crystal; system; functional; result
solid Cu3(C9H24N3Si2)2(hmds) (C9H24N3Si2 has SMILES CN(C)C(=N[Si](C)(C)C)[N-][Si](C)(C)C); crystalline molecular solid, C2/c symmetry, primitive-cell Z = 2; rev-vdW-DF2; "mean Cu-N bond length 1.884 Å; mean bridged Cu-Cu distance 2.697 Å; shortest intermolecular H-H contact 2.24 Å; shortest intermolecular C-H contact 2.88 Å; shortest intermolecular Si-H contact 3.46 Å"
solid Cu3(C4H2F3N2)3 (C4H2F3N2 has SMILES FC(F)(F)c1cc[n-]n1); crystalline molecular solid, P21/c symmetry, primitive-cell Z = 8; rev-vdW-DF2; "mean Cu-N bond length 1.852 Å; shortest intermolecular C-H contact 2.62 Å; shortest intermolecular F-H contact 2.38 Å; shortest intermolecular N-C contact 3.16 Å; shortest intermolecular Cu-Cu contact 2.97 Å"